r2SCAN+rVV10 predicts that YScTe2 (space group P-3m1) has an yttrium 4d occupation number per atom of 2.3, a scandium 3d occupation number per atom of 2.0, a Sc 3d-band center vs. E_F (occupied states) of -2.61 eV, a tellurium 5s occupation number per atom of 1.7, a Te 5s-band center vs. E_F (occupied states) of -12.75 eV and a tellurium 5p occupation number per atom of 4.6.
r²SCAN predicts that Ca3In2Ga2 (space group C2/m) has an imaginary dielectric function ε_2 (interband only) at 3 eV of 8.3 and an imaginary dielectric function ε_2 (interband only) at 5 eV of 6.1.
r²SCAN predicts that orthorhombic CaRu₂SiC (space group Cmcm) has an average volume per atom of 15.1 A^3/atom.
r2SCAN+U predicts that monoclinic Cr₂(PO₄)I (space group P2₁/c) has an elastic constant C11 of 173 GPa, an elastic constant C12 of 56.5 GPa, an elastic constant C13 of 50.5 GPa, an elastic constant C22 of 134 GPa, an elastic constant C23 of 42.0 GPa and an elastic constant C33 of 229 GPa.
r2SCAN+rVV10 gives monoclinic C₄H₁₄O₈P₂Zn (space group C2/c) a minimum H–O interatomic distance of 0.98 Å, a minimum H–C interatomic distance of 1.09 Å, a minimum P–O interatomic distance of 1.51 Å and a minimum Zn–O interatomic distance of 1.92 Å.
r²SCAN gives orthorhombic SrTaO₂N (space group Pmn2₁) an energy above the convex hull of 0.0 meV per atom, a cohesive energy of the solid of 6.73 eV atom⁻¹, a ρ_calc of 7.96 g/cm³ and a formation energy with SOC of -2.678 eV atom⁻¹.
HSE predicts that monoclinic FeRh₂Se₄ (space group C2/m) has an effective mass of electrons of 0.39 mₑ.
r2SCAN+rVV10 predicts that the 189Os Mössbauer effect in rhombohedral Ag₂OsBr₆ (space group R3̄) has an isomer shift δ at the Os site referred to the iridium-189 source of 1.08 mm/s.
r²SCAN gives Pd2Au5Al (space group Pbam) a DOS at E_F with SOC of 0.28 per eV per atom.
r²SCAN gives monoclinic Au₈Ga₂Si (space group C2/m) a ⟨ε_2^inter⟩ (800–2500 nm) of 60.
r²SCAN gives tetragonal La₅Si₂Bi (space group I4/mcm) a magnetic moment per atom of 0.26 μB per atom.
r²SCAN predicts that Cr3Pt (space group Pm-3n) has a chromium 3d occupation number per atom of 5.0, a Cr 3d-band center vs. E_F (occupied states) of -2.09 eV, a platinum 5d occupation number per atom of 8.9 and a Pt 5d-band center vs. E_F (occupied states) of -4.12 eV.
r2SCAN+rVV10 gives La4Ni3Sb8 (space group P-4m2) an unscreened free-electron (Drude) plasma energy of 3.37 eV, a minimum unscreened ħω_p over polarizations of 0.89 eV, a lowest plasmon energy ħω_pl of 14.46 eV, an opaque-surface solar absorptance α_sol of 44 %, a luminous transmittance of a 10 nm thick film of 41 % and a spectral extent of optical hyperbolicity of 0.00 eV.
r²SCAN predicts that tetragonal Ta₂Co₂Zn (space group P4/mbm) has an intraband plasma frequency of 2.87 eV, an rms band velocity at the Fermi level of 3.51 ×10⁵ m/s, a ρλ of 22.3 ×10⁻¹⁶ Ω m², a minimum plasma energy ħω_p of 2.47 eV, a maximum plasma frequency of 3.53 eV and a resistivity × MFP along the best axis of 15.3 ×10⁻¹⁶ Ω m².
r²SCAN gives orthorhombic ZrSn (space group Pnma) an intensity reflection coefficient at 450 nm of 42 %, an intensity reflection coefficient at 550 nm of 48 %, an intensity reflection coefficient at 633 nm of 48 % and an intensity reflection coefficient at 650 nm of 49 %.
r²SCAN gives Zr2NiRhCu2In2 (space group P-4m2) an abs. cross section per particle volume (small sphere in water, 400–700 nm) of 13 μm²/μm³ and an abs. cross section per particle volume (small sphere in water, 700–1350 nm) of 6.0 μm²/μm³.
r²SCAN predicts that rhombohedral BiZnF₆ (space group R3̄) has a DOS at E_F with SOC of 0.27 per eV per atom.
r2SCAN+rVV10 predicts that trigonal ZrWMoO₈ (space group P3m1) has a hole effective mass in the ab plane of 4.0 mₑ and a hole effective mass along [001] of 5.0 mₑ.
r²SCAN gives PrRuSi (space group P4/nmm) an orbital-resolved DOS at E_F for Pr 5d (eV⁻¹ per Pr atom) of 1.04, an orbital-resolved DOS at E_F for Ru 4d (eV⁻¹ per Ru atom) of 0.47 and an orbital-resolved DOS at E_F for Si 3p (eV⁻¹ per Si atom) of 0.24.
r²SCAN gives SrPd2Zn5 (space group Immm) an incompressibility of 64 GPa.
r²SCAN predicts that Hf4AlSn (space group I422) has a lightness in the CIE L*a*b* color space of 73, an a* of 2, a CIELAB b* of -4 and a chroma in the CIE L*a*b* colour space of 4.
r2SCAN+rVV10 gives monoclinic Ba₂Sn₂Sb₃ (space group C2/m) a maximum ρλ over the transport axes of 189 ×10⁻¹⁶ Ω m².
r²SCAN predicts that Cu8As (space group I4/mmm) has an elastic constant C11 of 228 GPa, an elastic constant C12 of 90.5 GPa, an elastic constant C13 of 132 GPa, an elastic constant C33 of 191 GPa, an elastic constant C44 of 68.0 GPa and an elastic constant C66 of 21.3 GPa.
r²SCAN gives tetragonal Sc₃Ru₂Ge (space group P4/mmm) a scandium 3d occupation number per atom of 1.9, a Sc 3d-band center vs. E_F (occupied states) of -2.06 eV, a ruthenium 4d occupation number per atom of 7.5, a Ru 4d-band center vs. E_F (occupied states) of -2.00 eV, a germanium 4s occupation number per atom of 1.4 and a Ge 4s-band center vs. E_F (occupied states) of -8.94 eV.
r²SCAN predicts that orthorhombic Ca₃Cd₂In (space group Cmmm) has a maximum ρλ over the transport axes of 13.3 ×10⁻¹⁶ Ω m².
r2SCAN+rVV10 gives Rb3SmSc2Te6 (space group C2/m) an effective mass of electrons of 0.65 mₑ.
HSE predicts that Ag2MgTiS4 (space group I-4) has a theoretical minimum direct band gap of 2.77 eV and a bandgap calculated with spin–orbit coupling (SOC) of 2.36 eV.
r²SCAN predicts that monoclinic IrPd₃Sn₄ (space group Pm) has a DOS at E_F with SOC of 0.26 per eV per atom.
r²SCAN predicts that tetragonal LaScZn₂ (space group P4/mmm) has an orbital-resolved DOS at E_F for La 5d (eV⁻¹ per La atom) of 1.22, an orbital-resolved DOS at E_F for La 4f (eV⁻¹ per La atom) of 0.13, an orbital-resolved DOS at E_F for Sc 3d (eV⁻¹ per Sc atom) of 1.06 and an orbital-resolved DOS at E_F for Zn 3d (eV⁻¹ per Zn atom) of 0.015.
r2SCAN+rVV10 gives Tl2O2BrCl (space group Pmm2) an effective mass of electrons of 0.25 mₑ.
r²SCAN predicts that Ba3TiTa4O15 (space group Pc) has a mean Bader effective charge Q_B of Ba of 1.63 e, a mean Bader effective charge Q_B of Ti of 2.33 e, a mean Bader effective charge Q_B of Ta of 3.05 e and a mean Bader effective charge Q_B of O of -1.29 e.
r2SCAN+rVV10 gives Nd4Sb3 (space group I-43d) (remark: metallic, and in good metals electrons carry most of the heat) a r²SCAN Wiedemann-Franz electronic thermal conductivity κ_el at 300 K of 5.2 W/mK, a ratio of bulk modulus to shear modulus of 2.02, a longitudinal sound velocity v_L of 3.87 km/s, a transverse wave speed c_T of 2.11 km/s, a v_m of 2.35 km/s, a Debye temperature θ_D of 225 K and a minimum lattice thermal conductivity of 0.46 W/mK.